Computed values

Calculations on RhIrBa2Sb2F2 (P-4m2) with PET-MAD-S 1.6 (machine-learned potential) yield an elastic constant C44 of 35.69 GPa, a polycrystalline Poisson's ratio ν (Hill average) of 0.316, a longitudinal acoustic velocity (polycrystalline average) of 3.362 km/s, an aggregate shear-wave velocity V_S of 1.743 km/s and a Θ_D (elastic) of 204.9 K.

With MACE-MPA-0 (machine-learned potential), we obtain for HfZrPd12In2 intermetallic (I4/mmm) an elastic constant C44 of 77.71 GPa, a polycrystalline Poisson's ratio ν (Hill average) of 0.313, a longitudinal acoustic velocity (polycrystalline average) of 4.673 km/s, an aggregate shear-wave velocity V_S of 2.438 km/s and a Θ_D (elastic) of 318.8 K.

Calculations on FeSnAl intermetallic (I4mm) with PET-OMat-S (machine-learned potential) yield an elastic constant C44 of 63.65 GPa, a polycrystalline Poisson's ratio ν (Hill average) of 0.314, a longitudinal acoustic velocity (polycrystalline average) of 4.740 km/s, an aggregate shear-wave velocity V_S of 2.467 km/s and a Θ_D (elastic) of 326.0 K.

Calculations on GaB4P5 (R3m) with PET-OMat-S (machine-learned potential) yield an elastic constant C44 of 95.92 GPa, a polycrystalline Poisson's ratio ν (Hill average) of 0.179, a Vickers hardness H_V from an empirical formula of 15.56 GPa, a longitudinal acoustic velocity (polycrystalline average) of 8.869 km/s, an aggregate shear-wave velocity V_S of 5.543 km/s and a Θ_D (elastic) of 768.1 K.

With MACE-MPA-0 (machine-learned potential), we obtain for RuCo4Ni intermetallic (P3m1) an elastic constant C44 of 82.69 GPa, a polycrystalline Poisson's ratio ν (Hill average) of 0.288, a longitudinal acoustic velocity (polycrystalline average) of 5.981 km/s, an aggregate shear-wave velocity V_S of 3.264 km/s and a Θ_D (elastic) of 480.1 K.

Calculations on AuCo5Sn6 intermetallic (P-3m1) with PET-OMat-S (machine-learned potential) yield an elastic constant C44 of 61.47 GPa, a polycrystalline Poisson's ratio ν (Hill average) of 0.332, a longitudinal acoustic velocity (polycrystalline average) of 4.030 km/s, an aggregate shear-wave velocity V_S of 2.022 km/s and a Θ_D (elastic) of 256.5 K.

Calculations on Al4In3P4As3 (R3m) with MACE-MPA-0 (machine-learned potential) yield an elastic constant C44 of 25.80 GPa, a polycrystalline Poisson's ratio ν (Hill average) of 0.317, a Vickers hardness H_V from an empirical formula of 4.717 GPa, a longitudinal acoustic velocity (polycrystalline average) of 5.434 km/s, an aggregate shear-wave velocity V_S of 2.815 km/s and a Θ_D (elastic) of 324.8 K.

Calculations on Ir8Fe intermetallic (I4/mmm) with PET-OMat-S (machine-learned potential) yield an elastic constant C44 of 246.3 GPa, a polycrystalline Poisson's ratio ν (Hill average) of 0.185, a longitudinal acoustic velocity (polycrystalline average) of 5.056 km/s, an aggregate shear-wave velocity V_S of 3.145 km/s and a Θ_D (elastic) of 426.9 K.

With HSE03, we obtain for MgZrPd2 intermetallic (Fm-3m) an elastic constant C44 of 47.74 GPa, a polycrystalline Poisson's ratio ν (Hill average) of 0.363, a longitudinal acoustic velocity (polycrystalline average) of 4.777 km/s, an aggregate shear-wave velocity V_S of 2.216 km/s and a Θ_D (elastic) of 287.1 K.

With SevenNet-l3i5 (machine-learned potential), we obtain for iron indium tin oxide (FeIn2SnO6) (R3) an elastic constant C44 of 39.54 GPa, a polycrystalline Poisson's ratio ν (Hill average) of 0.349, a longitudinal acoustic velocity (polycrystalline average) of 5.468 km/s, an aggregate shear-wave velocity V_S of 2.632 km/s and a Θ_D (elastic) of 377.9 K.

Calculations on nickel boride (Ni2B3) (P6_3/mmc) with MACE-MPA-0 (machine-learned potential) (remark: doubtful: it relaxed to a cell whose proportions differ from the given one's by over 8%) yield an elastic constant C44 of 129.0 GPa, a polycrystalline Poisson's ratio ν (Hill average) of 0.374, a longitudinal acoustic velocity (polycrystalline average) of 6.210 km/s, an aggregate shear-wave velocity V_S of 2.784 km/s and a Θ_D (elastic) of 462.8 K.

With SevenNet-l3i5 (machine-learned potential), we obtain for ScGa2Al2 (I4/mmm) an elastic constant C44 of 1.28 GPa and a polycrystalline Poisson's ratio ν (Hill average) of 0.457.

With PET-OMat-S (machine-learned potential), we obtain for CoPdCu4Zn6 intermetallic (I4/mmm) an elastic constant C44 of 82.27 GPa, a polycrystalline Poisson's ratio ν (Hill average) of 0.373, a longitudinal acoustic velocity (polycrystalline average) of 4.356 km/s, an aggregate shear-wave velocity V_S of 1.959 km/s and a Θ_D (elastic) of 279.0 K.

With PET-OMAD-S (machine-learned potential), we obtain for YAu4Mg2 (I4/mmm) an elastic constant C44 of 21.27 GPa, a polycrystalline Poisson's ratio ν (Hill average) of 0.355, a longitudinal acoustic velocity (polycrystalline average) of 3.470 km/s, an aggregate shear-wave velocity V_S of 1.645 km/s and a Θ_D (elastic) of 207.3 K.

With MACE-MPA-0 (machine-learned potential), we obtain for Hf5Ga4 intermetallic (P6_3/mcm) (at the lattice parameters of Hf5Al4) an elastic constant C44 of 48.14 GPa, a polycrystalline Poisson's ratio ν (Hill average) of 0.268, a longitudinal acoustic velocity (polycrystalline average) of 3.899 km/s, an aggregate shear-wave velocity V_S of 2.196 km/s and a Θ_D (elastic) of 271.5 K.

Calculations on CoAgAl intermetallic (P3m1) with EAM (force field) yield an elastic constant C44 of 35.88 GPa, a polycrystalline Poisson's ratio ν (Hill average) of 0.338, a longitudinal acoustic velocity (polycrystalline average) of 4.806 km/s, an aggregate shear-wave velocity V_S of 2.376 km/s and a Θ_D (elastic) of 322.2 K.

With PET-OMat-S (machine-learned potential), we obtain for Zr2AuGa3 intermetallic (R-3m) an elastic constant C44 of 61.29 GPa, a polycrystalline Poisson's ratio ν (Hill average) of 0.268, a longitudinal acoustic velocity (polycrystalline average) of 4.722 km/s, an aggregate shear-wave velocity V_S of 2.660 km/s and a Θ_D (elastic) of 337.2 K.

With MACE-MPA-0 (machine-learned potential), we obtain for tantalum vanadium nitride (TaVN) (P4/nmm) an elastic constant C44 of 93.90 GPa, a polycrystalline Poisson's ratio ν (Hill average) of 0.312, a longitudinal acoustic velocity (polycrystalline average) of 6.045 km/s, an aggregate shear-wave velocity V_S of 3.160 km/s and a Θ_D (elastic) of 463.6 K.

Calculations on Ni4Ru5Cu intermetallic (P4/mmm) with MACE-MPA-0 (machine-learned potential) yield an elastic constant C44 of 147.8 GPa, a polycrystalline Poisson's ratio ν (Hill average) of 0.321, a longitudinal acoustic velocity (polycrystalline average) of 5.984 km/s, an aggregate shear-wave velocity V_S of 3.071 km/s and a Θ_D (elastic) of 440.3 K.

Calculations on Nb5Cd2 intermetallic (I4/mmm) with PET-OMat-S (machine-learned potential) yield an elastic constant C44 of 23.27 GPa, a polycrystalline Poisson's ratio ν (Hill average) of 0.377, a longitudinal acoustic velocity (polycrystalline average) of 4.123 km/s, an aggregate shear-wave velocity V_S of 1.833 km/s and a Θ_D (elastic) of 229.1 K.

With MACE-MPA-0 (machine-learned potential), we obtain for CuRuAl12 intermetallic (R-3) an elastic constant C44 of 34.87 GPa, a polycrystalline Poisson's ratio ν (Hill average) of 0.370, a longitudinal acoustic velocity (polycrystalline average) of 6.156 km/s, an aggregate shear-wave velocity V_S of 2.797 km/s and a Θ_D (elastic) of 377.1 K.

Calculations on Sc4Ag2TlAl intermetallic (R-3m) with PET-OMat-S (machine-learned potential) yield an elastic constant C44 of 28.19 GPa, a polycrystalline Poisson's ratio ν (Hill average) of 0.314, a longitudinal acoustic velocity (polycrystalline average) of 4.338 km/s, an aggregate shear-wave velocity V_S of 2.258 km/s and a Θ_D (elastic) of 272.4 K.

With PET-OMAD-S (machine-learned potential), we obtain for yttrium indium zirconium telluride (Y3In3ZrTe8) (R-3m) an elastic constant C44 of 27.84 GPa, a polycrystalline Poisson's ratio ν (Hill average) of 0.182, a longitudinal acoustic velocity (polycrystalline average) of 3.110 km/s, an aggregate shear-wave velocity V_S of 1.938 km/s and a Θ_D (elastic) of 198.9 K.

Calculations on barium hafnium tin oxide (Ba3HfSnO7) (I4mm) with MACE-MPA-0 (machine-learned potential) yield an elastic constant C44 of 53.16 GPa, a polycrystalline Poisson's ratio ν (Hill average) of 0.270, a longitudinal acoustic velocity (polycrystalline average) of 5.363 km/s, an aggregate shear-wave velocity V_S of 3.010 km/s and a Θ_D (elastic) of 394.9 K.